[optB86b-vdW on r2SCAN geometries] TaSi2 (space group P6222, no. 180), Ru_Si defect, chemical potentials bounded by the elemental phases or spontaneous vacancy formation, competing compounds not considered (remark: not checked against measurements): heat of solution of bulk ruthenium at the Ta-rich limit = 0.74 eV, heat of solution of bulk ruthenium at the Si-rich limit = 1.42 eV
[RPBE on rescaled rev-vdW-DF2 geometries] diffusion of subsurface N toward the stepped Ir(211) surface, 1.4 × 10¹⁴ N atoms/cm², migration from the most favorable site 2.15–4.3 Å deep to the most favorable one no deeper than 2.15 Å: energy barrier for the entire pathway, neglecting zero-point vibrational energy = 1.64 eV
[rev-vdW-DF2] CH2NC surface species on a NiSi2(111) slab with silicon termination (remark: this method missed its lab check): reaction energy to form it from the gases CH4, NH3 and H2 = 3.64 eV
[a collision-limit estimate on PBE0-D3(BJ)] the gas-phase reaction Mo(CO)5(py) → Mo(CO)5 + pyridine, py: pyridine (remark: not checked against measurements): common logarithm of an upper bound on the high-pressure-limit rate constant in s⁻¹ at 200 °C = 3.6, common logarithm of an upper bound on the high-pressure-limit rate constant in s⁻¹ at 300 °C = 6.3, common logarithm of an upper bound on the high-pressure-limit rate constant in s⁻¹ at 400 °C = 8.2
[r2SCAN (VASP)] SiC (space group P63mc), V on Si's site at the single Shockley stacking fault (3,1) on (0001), 4H polytype, Zhdanov numbers counted towards the Si face, charge +1: Bader charge on V at the site closest to the fault plane = 1.7 e, closest vanadium–carbon contact at the position nearest the plane of the fault = 1.920 Å, off-center displacement of V at the site closest to the fault plane = 0.00 Å, Bader charge on V in the bulk-like region far from the fault = 1.7 e, minimum V–C distance far from the fault plane = 1.922 Å, V off-site displacement (far from the fault plane) = 0.04 Å
[PBEsol on r2SCAN+rVV10 geometries] a free-standing (100) film of 6 cation layers cut from polar orthorhombic (Pca21) HfO2, polar axis c, 1×2 cell, bare, doped with 2 La for Hf and 1 O vacancy per 51 Å² cell, dopants in the outermost cation layer (remark: the same calculation in r2SCAN+rVV10 missed its lab check; the doped film is only metastable; the doped film is only metastable with the dopants in the middle): relative energy of La at this site vs. the film center (negative if more stable here) = -1.385 eV per La
[LDA] wurtzite AlN co-doped with Mg (8.33% of cation sites) and Si (8.33% of cation sites), fully relaxed Al40Mg4Si4N48 supercell, one special quasi-random structure (remark: the same calculation in r2SCAN+rVV10 missed its lab check): high-frequency relative permittivity ε∞ perpendicular to c = 4.48, high-frequency relative permittivity ε∞ along c = 4.72
[RPBE on r2SCAN geometries] Cu_i in amorphous Ta4N5, inserted into the largest voids, then relaxed, average over sites (remark: not checked against measurements; a learned potential made the glass; the glass settled further at some sites): solution energy relative to bulk Cu = 1.13 eV
[r2SCAN+SOC] LaIrIn2 (space group Cmcm, no. 63), r2SCAN-optimized geometry with lattice parameters a < c < b: areal ballistic conductance for transport normal to the (001) plane = 0.381 ×10¹⁵ S/m², areal ballistic conductance for transport normal to the (100) plane = 0.362 ×10¹⁵ S/m², areal ballistic conductance for transport normal to the (010) plane = 0.334 ×10¹⁵ S/m², areal ballistic conductance for transport normal to the (110) plane = 0.365 ×10¹⁵ S/m², areal ballistic conductance for transport normal to the (101) plane = 0.378 ×10¹⁵ S/m², areal ballistic conductance for transport normal to the (011) plane = 0.388 ×10¹⁵ S/m²
[RPBE] Ti-doped Cu Σ5 (310)[001] symmetric tilt grain boundary (fcc), area per solute atom of 0.81 nm² (remark: only its sign in r2SCAN was checked against measurements): Rice-Wang embrittlement energy per solute atom, signed negative for embrittlers and positive for cohesion enhancers, solute at its lowest-energy site on either fracture surface = 0.44 eV
[transition-state theory on HSE06-D3(BJ)//r2SCAN+rVV10] amorphous SiO2 with 4.1 OH per nm², (cyclopentadienyl)tris(dimethylamido)hafnium adsorbed on a full inhibitor layer of pivalic acid (bound by tBuCOOH + OH* → C5H9O2* + H2O; 2.8 per nm²), less one molecule per cell,, 1.45 nm² cell (remark: not checked against measurements; one patch of a glass that a learned potential made; the slab has a lower form; with estimated vibrations): Arrhenius activation energy for molecular desorption (250 °C) = 0.95 eV, log10 of the molecular desorption rate constant in s⁻¹ at 150 °C = 7.7, log10 of the molecular desorption rate constant in s⁻¹ at 250 °C = 9.9, log10 of the molecular desorption rate constant in s⁻¹ at 350 °C = 11.4
[r2SCAN+rVV10] β-Si3N4(0001) with NH2 and NH coverages of 6.0 and 6.0 nm⁻², etch step (*N)SiF3 + H2(g) → *NH + SiHF3(g) (H2 breaking the last Si-N back bond; once the site has reacted with 2 HF; the site also has a dative bond), computational cell spanning 1.50 nm² in the surface plane (remark: this method missed its lab check on barriers; the reference surface relaxed to a lower form): intrinsic activation barrier (referenced to the adsorbed reactants) = 1.85 eV, ETS (relative to separated reactants) = 1.78 eV, E(TS) − E(adsorbed products) = 1.59 eV
[transition-state theory on optB88-vdW//r2SCAN+rVV10 (no better than guessing on published processes)] Cu with native oxide, represented by Cu2O(100) bearing 5.6 bridging OH/nm², compared to a-SiO2 bearing 4.1 OH/nm², initial uptake of (1,3-cyclohexadiene)(p-cymene)ruthenium with no inhibitor, partial pressure of the precursor: 10 Pa (remark: r2SCAN+rVV10 missed its lab check on sticking probabilities; first steps on ideal surfaces, not a film's selectivity; one patch of a glass that a learned potential made; the limits are for a further step that takes 1 s or no time; the slab has a lower form; this approach missed its lab check on selectivity; uptake on SiO2 may be too low; uptake on oxidised Cu may be too low): lower bound of log10 of the oxidized-Cu-to-SiO2 uptake-rate ratio at 150 °C = -15.1, lower bound of log10 of the oxidized-Cu-to-SiO2 uptake-rate ratio at 250 °C = -16.1, lower bound of log10 of the oxidized-Cu-to-SiO2 uptake-rate ratio at 350 °C = -15.3, upper limit of log10 of the uptake rate on oxidized Cu over that on SiO2 at 150 °C = 4.1, upper limit of log10 of the uptake rate on oxidized Cu over that on SiO2 at 250 °C = -0.1, upper limit of log10 of the uptake rate on oxidized Cu over that on SiO2 at 350 °C = 1.4
[binary-encounter-Bethe (BEB) theory on Hartree-Fock orbitals with an ωB97M-V threshold] gaseous SnCl2(NEt2), name: dichloro(diethylamido)tin (remark: not checked against measurements): total electron-impact ionization cross section at 10 eV = 0.335 Å², total electron-impact ionization cross section at 12 eV = 1.02 Å², total electron-impact ionization cross section at 15 eV = 3.44 Å², total electron-impact ionization cross section at 20 eV = 8.48 Å², total electron-impact ionization cross section at 30 eV = 15.6 Å², total electron-impact ionization cross section at 50 eV = 21.3 Å²
[detailed balance with unit sticking on r2SCAN+rVV10//rev-vdW-DF2] CH2NH(ads) on NiAl(110) with Al/Ni termination (remark: the same calculation in rev-vdW-DF2 missed its lab check on binding energies): common logarithm of the desorption rate coefficient k_des in s⁻¹ at 200 °C = 3.9, common logarithm of the desorption rate coefficient k_des in s⁻¹ at 300 °C = 6.3, common logarithm of the desorption rate coefficient k_des in s⁻¹ at 400 °C = 8.0
[PBEsol] interstitial H in a stack of orthorhombic Hf0.5Zr0.5O2 between TiN(111) electrodes with 5.6 more O per nm², 2.6 Å inside the electrode from interface 1, 6.3×10¹³ per cm² (remark: one site in one model; the oxide holds a little charge at the Fermi level; only its sign was checked against measurements): change in the barrier to electrons at the gate electrode (positive when the effective work function goes up) = 0.02 eV